Calculated properties

Zr3CuPtNiAl3 (space group P-6)
functional: r²SCAN
theoretical density: 7.428 g/cm³
mean NN distance: 2.605 Å
a: 6.665 Å
cell parameter along the c axis: 3.904 Å
mean Cu-site bond distance (CN = 9): 2.720 Å

Ba2STe (space group P4/mmm, no. 123)
functional: RPA@r2SCAN
BaTe–BaS mixing energy (Fm-3m endmembers as reference): 95.15 meV per atom

AuO2Sc (space group P63/mmc, no. 194)
functional: MS0
calculated band gap: 2.1 eV

AlMgRh2 (space group Fm-3m, no. 225)
functional: r²SCAN
volume: 14 Å^3/atom

ZrCoAs (space group F-43m), -1.2% biaxial strain in the (001) plane
functional: HSE06
remark: without LO-TO splitting
maximum zone-center phonon frequency (no LO-TO splitting): 268 cm^-1

AgZn2InSe4 (space group I-42m), -4.5% biaxial strain in the (001) plane
functional: r²SCAN
calculated band gap: 0.8 eV

NiAs-type AsTi (space group P63/mmc, no. 194), under 6 GPa pressure
functional: optB88-vdW
calculated band gap: 0.0 eV

AlGa2NP2 (space group Cm, no. 8)
functional: r²SCAN
theoretical density: 3.984 g/cm³
mean NN distance: 2.080 Å
a: 12.03 Å
lattice parameter b: 3.638 Å
cell parameter along the c axis: 5.079 Å
β angle of the conventional unit cell: 114.7 deg

MoAgCu2 (space group Pmm2)
functional: PBEsol
density of states N(E) averaged over approximately E_F ± 0.2 eV: 0.743 states/eV per atom
mean magnitude of the group velocity on the Fermi surface: 2.908 10⁵ m/s
Drude plasma energy ħω_p averaged over directions: 4.159 eV
direction-averaged ρλ: 12.65 10⁻¹⁶ Ω m²
Hill-averaged shear modulus G_H: 38.22 GPa
E_VRH: 106.9 GPa

GeO8Ti3 (space group P-4m2, no. 115)
functional: HSE06
remark: doubtful: it includes the strain energy of another functional's geometry
TiO2–GeO2 mixing energy (Fd-3m endmembers as reference): -24.53 meV per atom

AlO4V (space group F-43m, no. 216), under 3 GPa pressure
functional: PBEsol
remark: without LO-TO splitting
maximum zone-center phonon frequency (no LO-TO splitting): 1079 cm^-1

BCdLiO3 (space group P-1, no. 2)
functional: PBEsol
total (electronic + ionic) dielectric constant: 8

Al3As2InSb2 (space group R3m, no. 160)
functional: r²SCAN
harmonic mean of the directional hole effective masses: 0.179 m₀

D022 NbNi3, ε_[110] = -0.5%, uniaxial
functional: PBEsol
calculated band gap: 0.0 eV

InSe (space group C2/m, no. 12), -1.5% equibiaxial strain in (100)
functional: rVV10
remark: doubtful: it relaxed to a cell whose proportions differ from the given one's by over 8%
calculated minimum direct band gap: 0.920 eV
observed: unstrained InSe (rhombohedral, R3m): smallest direct gap = 1.35 eV

AsGe2PRu4Sr2 (space group Amm2, no. 38)
functional: HSE06
polycrystalline longitudinal sound velocity: 4.913 km/s
v_t (polycrystal): 3.056 km/s
θ_D from elastic constants: 378.3 K

Bi4GeTe7 (space group P-3m1, no. 164), ε_[11-20] = -0.8%, uniaxial
functional: GW (G0W0@PBEsol)
calculated band gap: 0.8 eV
observed: unstrained Bi4GeTe7 (P-3m1): band gap = 0.21 eV (electrical resistivity)

half-Heusler BiPtSc
functional: LDA
Hill-averaged shear modulus G_H: 48.87 GPa
E_VRH: 128.8 GPa
single-crystal elastic constant C11: 174.6 GPa
single-crystal elastic constant C12: 89.87 GPa
single-crystal elastic constant C44: 53.75 GPa
Poisson's ratio ν_H in the Hill approximation: 0.318

ZnPt2Si2 (space group C2/m), on the lattice of MgPt2Si2
functional: HSE12
calculated band gap: 0.0 eV

C2CuNa (space group P4/mmm, no. 123), ε_[100] = +1%, uniaxial
functional: PBEsol
E_strain: 0.195 meV per atom
uniaxial stress (tension positive): 0.367 GPa

AgCuCdSnTe4 (space group I-4), on the lattice of AgCuZnSnTe4
functional: HSE06
calculated band gap: 0.7 eV

InCu5Sn2 (space group Amm2)
functional: MACE-MPA-0 (machine-learned potential)
remark: without LO-TO splitting
maximum zone-center phonon frequency (no LO-TO splitting): 183 cm^-1

Pb3SeTe2 (space group P-3m1, no. 164)
functional: PBEsol
a: 4.475 Å
cell parameter along the c axis: 10.96 Å
theoretical density: 8.350 g/cm³
mean NN distance: 3.142 Å

CaLaZn3In (space group P3m1)
functional: MACE-MPA-0 (machine-learned potential)
volume: 24 Å^3/atom